Calculated properties

formula  symmetry  system  theory  remark  result
the gas-phase abstraction Ir(cod)Cp + OH → Ir(cyclo[CH2CH2CHCHCH2CHCHCH])Cp + H2O  -  cod: 1,5-cyclooctadiene  ωB97X-D3(BJ)  -  entropy of activation at 298 K with respect to the free reactants (doublet channel, 1 bar standard state) -143.6 J/(mol K); ZPE correction to the doublet barrier height measured from the isolated reactants -1.5 kJ mol⁻¹
amorphous In-Ga oxide (In:Ga = 1:2)  -  O atom (bonded to 2 In and 1 Ga; 3.13 Å from the defect) at an O vacancy (charge +2; the missing O was bonded to 1 In and 2 Ga; nearest metals Ga at 1.8 Å, In at 2.1 Å, Ga at 2.6 Å, Ga at 3.2 Å and In at 3.3 Å)  LAK on r²SCAN geometries  such values missed their lab check; a learned potential made the glass; includes a lasting rearrangement of the glass  C_Q(¹⁷O) 4.93 MHz
TDMAT adsorbed on the bare Ta(110) surface  -  coverage 0.81 per nm², intact  r²SCAN+rVV10  -  adsorbate net charge from Bader analysis -0.84 e; change in work function on adsorption (ΔΦ) -1.76 eV
monolayer α-In$_{2}$Se$_{3}$-type Ga$_{2}$SSe$_{2}$ whose planes run S, Ga, Se, Ga, Se from the bottom  -  relaxed from a polar start, fourfold metal below and sixfold above  DFT-LDA  not checked against measurements  valence band edge referenced to the upper vacuum level -6.010 eV; energy of the conduction band bottom with the top-side vacuum level set to zero -5.354 eV
magnesium- and tin-codoped wurtzite GaN, with 4.17% and 4.17% of cation sites occupied, respectively  -  stress-free, one quasi-random Ga44Mg2Sn2N48 cell, uniform polarization reversal through the layered hexagonal structure  DFT (PBEsol)  the same calculation in r2SCAN+rVV10 missed its lab check; real films switch at far lower fields  theoretical intrinsic coercivity from the steepest slope of the polarization-reversal path, forward 37.4 MV/cm; backward intrinsic coercive field (maximum-slope estimate from the switching path) 37.0 MV/cm
amorphous In-Zn-O with In:Zn = 1:3  -  Zn atom (bonded to 4 O; 3.87 Å from the defect) at an O vacancy (charge 0; the missing O was bonded to 1 In and 3 Zn; nearest metals In at 1.7 Å, Zn at 1.8 Å, Zn at 2.1 Å, Zn at 2.5 Å and In at 3.3 Å)  HSE06 on r²SCAN geometries  such values missed their lab check; a learned potential made the glass; it may ionize in a larger cell; the sign means little, as η is near 1  zinc-67 quadrupolar coupling C_Q -26.7 MHz
Al  Fm$\bar{3}$m  Re randomly substituted for Al, 2.9 per 100 lattice sites  DFT (PBEsol)  -  crystal density 3.28 g/cm³; volume change relative to the perfect crystal with the same number of lattice sites (uncertainty at least 0.5 percentage points) -1.5 %
Ge-Ge bond rupture of GeH-Ge under attack by HF$_{2}$⁻ in aqueous solution, at a corner of a ten-atom cage of germanium with H caps, as on a (111) face (cluster model)  -  3 further explicit waters, etchant at 1 mol/L, direct path with no adduct  B3LYP-D4/C-PCM  this method missed its lab check; rough, as its top isn't a saddle; ωB97M-V's barriers for Ge and SiGe are far above those from measured etch rates  free-energy increase ΔG at 25 °C between the two states identified by ωB97M-V as setting the barrier 165.6 kJ mol⁻¹
Ni grown by thermal ALD on Ni(111) from Ni(dmap)2/HCOOH  -  doses: 10 Pa for 2 s then 100 Pa for 10 s, with 5 s purges, dmap: 1-dimethylamino-2-propoxide  a mean-field microkinetic model on optB88-vdW//rev-vdW-DF2 (worse than guessing on published processes)  this model missed its lab check; the model has no sink for the precursor's carbon, so any that stays limits growth; no growth of Ni, with solid C favoured; that may be false, as this functional puts deposition too far uphill; not yet steady  net number of Ni atoms deposited per unit area per cycle at 100 °C 0.018 atoms/nm²
wurtzite ZnO  P6$_{3}$mc  point defect Rh$_\text{Zn}$, charge +2, spin 1/2, about Cs symmetry, nucleus: Rh with 5 O at 1.89 to 2.05 Å, part of the defect and with the most spin  DD-PBE0 on HSE06 geometries  -  integrated spin magnetization in the atom's Voronoi volume 0.627 electrons
regular Si-O bonding site near the all-amorphous interface of Y$_{2}$O$_{3}$ on SiO$_{2}$  -  0.7 Å into the amorphous SiO2 from interface 1, total charge 0, reaction: Si-O + H2 → Si-H + H-O  r²SCAN + transition-state theory with a kT/h prefactor  one path at one site in one model; may include a change elsewhere in the stack; not checked against measurements  common logarithm of the forward rate coefficient in s⁻¹, with zero-point correction, at 125 °C -4.0; common logarithm of the forward rate coefficient in s⁻¹, with zero-point correction, at 400 °C 3.1; log10 k$_{r}$ (s⁻¹, ZPE-corrected, T = 125 °C) -3.1; log10 k$_{r}$ (s⁻¹, ZPE-corrected, T = 400 °C) 3.7
wurtzite AlN  P6$_{3}$mc  point defect Ce$_\text{Al}$, neutral, 1 unpaired electron  PBEsol (partly with r²SCAN force constants) + T-matrix  not checked against measurements; leaves out scattering by the defect's spin or reorientation; sensitive to a small gap between the defect's levels  lowest resonance frequency in phonon scattering from the phase shifts, including broad resonances 3.0 THz
hydroxylated α-cristobalite SiO$_{2}$(101) (single silanols, 4.9 OH/nm²)  -  gain peak (mostly the symmetric C-H stretch of CH2 bonded to two C; the lower in wavenumber of 2 such) in the infrared difference spectrum (after less before, reacting groups only, field normal to the surface, 20 cm-1 line width) of the step O-H* + Ir(EtCp)(cod) → O-Ir(cod)* + EtCpH (cod = 1,5-cyclooctadiene), 1.6 nm² cell  r²SCAN+rVV10  such values missed their lab check in r2SCAN+rVV10; the product may have lower forms  band position (harmonic approximation) 2989 1/cm
normal spinel MgAl$_{2}$O$_{4}$  -  point defect Si$_\text{i}$  DD-RSH-CAM  a lower state may be missing; this method missed its lab check on levels  photoluminescence linewidth at room temperature for recombination of a valence-band hole with the defect in charge state -1 0.79 eV
GaAs  F$\bar{4}$3m  Sb substituting for As at the As-core Lomer edge dislocation, Burgers vector 1/2⟨110⟩, line along ⟨110⟩, glide plane (001), core structure: 5/7 ring, one defect per 16.0 Å of line  DFT (r2SCAN)  this method missed its lab check in Si; the clean dislocation would itself be charged; the crystal between the cell's cores is strongly sheared  binding energy to the dislocation in charge state 0 (positive = attractive) 0.41 eV
a C vacancy near the interface of SiO2 on 4H-SiC(11-20)  -  0.7 Å into the 4H-SiC from interface 1, at a site bonded to 4 Si  hybrid DFT (HSE06)  one site in one model; the defect moves or rebonds away from this site; includes a wider rearrangement of the stack; this method missed its lab check  effective correlation energy U (negative for negative-U behavior), charge state 0 1.48 eV; effective correlation energy U (negative for negative-U behavior), charge state -1 0.08 eV
Co(0001) (clean surface)  -  surface Co atom (bonded to 9 Co, and to Mo of the adsorbate; level with the adsorbate-free surface's top heavy atom; one of 2 alike) beside the adsorbed product of the step MoCl3* → MoCl2* + Cl* (earlier: MoCl5 dissociates at its bond to Cl, then the fragment gives Cl to the face), coverage 1.19 per nm²  r²SCAN on r²SCAN+rVV10 geometries  the product may have lower forms  net Bader charge of the cobalt atom in the ground state -0.22 e; final-state Bader charge of Co, including the core-hole charge -0.28 e; ground-state spin moment localized on Co 1.31 μB; Co local spin moment in the core-ionized state 0.24 μB
the aqueous equilibrium [Zr(OH)2(H2O)6]²⁺ + C2H5NO2 ⇌ [Zr(C2H4NO2)(OH)(H2O)4]²⁺ + 3 H2O  -  ligand, in any protonation state: acetohydroxamate  r²SCAN-D4/SMD//B3LYP-D4 with 12 explicit outer waters  not checked against measurements, and ωB97M-V/SMD's mean absolute error on binding constants is 2.5 log units  base-10 logarithm of the equilibrium constant at 25 °C 8.2
amorphous In-Ga-Zn-O (In:Ga:Zn = 2:1:3)  -  O atom (bonded to 1 In and 4 Zn; 2.81 Å from the defect) at interstitial H (charge -1; as a hydroxyl; nearest metals Zn at 2.3 Å, Zn at 2.4 Å, Zn at 2.5 Å, Zn at 2.6 Å and In at 2.8 Å)  HSE06 on r²SCAN geometries  such values missed their lab check; a learned potential made the glass; metals trap two of the electrons, and in HSE06 such forms are almost never as stable as charge +1; includes a lasting rearrangement of the glass  C_Q(¹⁷O) 3.20 MHz
amorphous In-Ga-Zn-O (In:Ga:Zn = 1:2:1)  -  Ga atom (bonded to 4 O; 3.98 Å from the defect) at an O vacancy holding two H (charge +2; as one H on metal and a hydroxyl; the missing O was bonded to 1 In, 1 Ga and 1 Zn; nearest metals Zn at 1.9 Å, Ga at 2.1 Å, In at 2.9 Å, Ga at 3.3 Å and Ga at 3.3 Å)  DFT (r2SCAN)  not checked against measurements; a learned potential made the glass; without the cell's charged background, about 0.2 eV higher per unit of positive charge; with the core hole its sign may differ  initial-state Ga 1s binding energy relative to the average for gallium in the defect-free film 0.47 eV; ΔE$_{B}$(Ga 1s, initial state) with respect to the same site in the defect-free cell 0.11 eV
(10$\bar{1}$3)[1$\bar{2}$10] symmetric tilt grain boundary in hcp Ru  -  pulled along its normal at 0 K with the lateral lattice held, 44-site bicrystal 2.7 Å across at its narrowest with boundaries 13 Å apart  RPBE  not checked against measurements; too small to tell from the scatter between runs  relative ideal tensile strength change compared with the pristine crystal tensioned along the same axis in its primitive cell -5.2 %
amorphous Ga-Zn-O with Ga:Zn = 1:1  -  mean spectrum of 8 random O atoms, defect-free, quenched sample 4, 1 eV broadening, energy scale calibrated to ZnO's measured peak  r²SCAN with half a core hole  such values missed their lab check; a learned potential made the glass  O K-edge absorption threshold (taken at a cross-section of 0.25 Mb) 532.40 eV; O K-edge XAS intensity-weighted average energy (IWAE, 528–548 eV) 539.18 eV; E$_{peak}$ (O K-edge XAS, peak 1 of 2) 535.2 eV; O K-edge absorption peak energy (2nd of 2 peaks) 538.0 eV
gas-phase oxidative addition Ru(acac)2(CO) + CH3CH2I → Ru(C2H5)(acac)2I(CO)  -  acac: acetylacetonate  r²SCAN-D4//ωB97X-D3(BJ)  the same calculation in ωB97M-V missed its lab check on activation energies; part of the path wasn't followed, so the barrier may be higher; backside and radical paths weren't searched  ΔH‡(298 K) relative to separated reactants on the singlet surface 59.8 kJ mol⁻¹
interstitial N at the metastable form of the coincidence interface of RuAl(110) with O-terminated α-quartz SiO2(0001)  -  one solute atom per 1.26 nm², matched at 10:6 surface cells, rotated by 0°, SiO2 strained by 1.1% and -1%  DFT (r2SCAN)  not checked against measurements; an idealized interface, with no sites tried inside the SiO2; the partner has distorted; the clean interface may be only metastable; may not be fully relaxed; the host has moments that may be an artifact; the interface was relaxed in a higher electronic state; the conductor would break within itself first; the fracture surfaces are metastable; the bare oxygen-rich face may have a lower form  free-surface segregation energy from an interstitial site in bulk RuAl (negative if bound), solute on the RuAl fracture surface -1.73 eV